Formula, Space group, System, Method, Electronic density of states near the Fermi level (within about 0.4 eV) [states/eV per atom]
Sr₃Mg₄Y, P4/mmm, "point defect Sr_{Y}⁰, 32 atoms/cell", DFT-PBEsol, 0.906
CuBSe₂, C2/m, "point defect As_{Se} (4-fold site), 1/16 substitution", DFT-r2SCAN, 0.211